DFT results

Compound; System; Functional; Remark; Overall barrier (largest rise from any state to a later one, desorption included) [eV]
fluorinated (1̄11) surface of monoclinic ZrO₂ with 18.0 F atoms per nm²; ligand transfer F* + AlH(CH3)2 → H* + AlF(CH3)2, which hands H to a top Zr atom (originally bonded to 5 F and 3 O), 1.33 nm² cell; HSE06-D3(BJ)//r²SCAN+rVV10; "r2SCAN+rVV10 missed its lab check on barriers; a higher saddle may lie on the way; a lower path may exist; the product has a lower form; the saddle may be that of another motion; the starting site has a lower form; the surface is metastable, as it has a lower form"; 2.35